Q: What does r²SCAN+rVV10 give for P-site Ge (GeP) in H2MnPCO6 in #12 (1-in-4 replacement) (remark: doubtful: it includes the strain energy of another functional's geometry)?
A: The substitution energy E_sub is 3.25 eV.

Q: What does r2SCAN give for Si-site Pb (PbSi) in Pd5Si in #63 (1-in-6 replacement)?
A: The substitution energy E_sub is 2.15 eV.

Q: What does rVV10 give for Se-site As (AsSe) in TaMoS3Se in #160 (1-in-4 replacement)?
A: The substitution energy E_sub is 1.39 eV.

Task: estimate the PBEsol result for In-site Pb (PbIn) in Sc4InAlN6 in #25 (1-in-4 replacement).
Answer: substitution energy E_sub 2.51 eV

Q: What does HSE06 give for As substituting for Sb (site 2 of 8) in InGa4Al3Sb8 in Cm (1 in 24)?
A: The substitution energy E_sub is -0.49 eV.

Q: What does HSE06 give for Cl substituting for Te in Cd3ZnSe3Te in R3m (1 in 4) (remark: doubtful: it includes the strain energy of another functional's geometry)?
A: The substitution energy E_sub is 0.53 eV.

Task: estimate the PET-MAD-S 1.6 (machine-learned potential) result for Mg-site Cu (CuMg) in Sr4Mg3 in #65 (1-in-12 replacement).
Answer: substitution energy E_sub 1.03 eV

Task: estimate the LDA result for As-site Sb (SbAs) (site 2 of 2) in Ba2GeAs2 in #14 (1-in-16 replacement) (remark: doubtful: it includes the strain energy of another functional's geometry).
Answer: substitution energy E_sub 0.40 eV

Task: estimate the HSE06 result for Ru-site Pt (PtRu) (site 5 of 5) in RuIr in #8 (1-in-15 replacement) (remark: doubtful: it includes the strain energy of another functional's geometry).
Answer: substitution energy E_sub 0.42 eV

Q: What does r²SCAN+SOC give for Ta-site Pb (PbTa) in ordered Ta0.4Nb0.6Ru in #10 (1-in-6 replacement) (remark: doubtful: it includes the strain energy of another functional's geometry)?
A: The substitution energy E_sub is 2.16 eV.

Q: What does LDA give for Pt substituting for Rh in MgScRhZn in F-43m (1 in 8) (remark: doubtful: it includes the strain energy of another functional's geometry)?
A: The substitution energy E_sub is -0.90 eV.

Task: estimate the HSE06+D3(BJ) result for S-site Cl (ClS) (site 1 of 2) in ZrS2 in #186 (1-in-16 replacement).
Answer: substitution energy E_sub 0.03 eV